Simulation summary

orthorhombic Fe<sub>5</sub>MnHf<sub>6</sub> in Immm by r2SCAN meta-GGA → interband ε<sub>2</sub> averaged over 800–2500 nm 15
tetragonal Co<sub>2</sub>FeSc<sub>3</sub> in P4/mmm by r2SCAN meta-GGA → interband ε<sub>2</sub> averaged over 800–2500 nm 17
monoclinic Hf<sub>3</sub>ScGe<sub>4</sub> in Pm by r2SCAN meta-GGA → interband ε<sub>2</sub> averaged over 800–2500 nm 30
monoclinic Hf<sub>5</sub>ScC<sub>6</sub> in C2/m by r2SCAN meta-GGA → interband ε<sub>2</sub> averaged over 800–2500 nm 27
tetragonal ZnRuMo in I4mm by r2SCAN meta-GGA → interband ε<sub>2</sub> averaged over 800–2500 nm 31
monoclinic Y<sub>8</sub>P<sub>4</sub>Se<sub>3</sub> in C2/m by r2SCAN meta-GGA → interband ε<sub>2</sub> averaged over 800–2500 nm 16
Zr5Ge2Te in I4/mcm by r2SCAN meta-GGA → interband ε<sub>2</sub> averaged over 800–2500 nm 32
Zr3Mn3Ge2Si in P-62m by r2SCAN meta-GGA → interband ε<sub>2</sub> averaged over 800–2500 nm 30